Simulation summary

## Ba2Sn3Bi4 [No. 2]
r2SCAN+rVV10 results
mean atomic volume: 35.3 Å3/atom

## vanadium oxydifluoride [No. 9]
r2SCAN+U results
first-neighbor distance r(V–O): 1.61 angstrom
first-neighbor distance r(V–F): 1.89 angstrom

## SrMgAu2Ga2 [P-3m1]
r2SCAN results
shear modulus of elasticity: 34.1 GPa
Young's modulus of elasticity: 88.1 GPa
Poisson ratio: 0.29
theoretical density: 8.34 g/cm^3
bulk modulus: 67.6 GPa
universal anisotropy index A^U: 0.68

## C13H8ClNO4 [Cc]
r2SCAN+rVV10 results
magnitude of the Cl quadrupole coupling constant: 69.6 MHz
highest nuclear quadrupole resonance frequency of chlorine: 34.9 MHz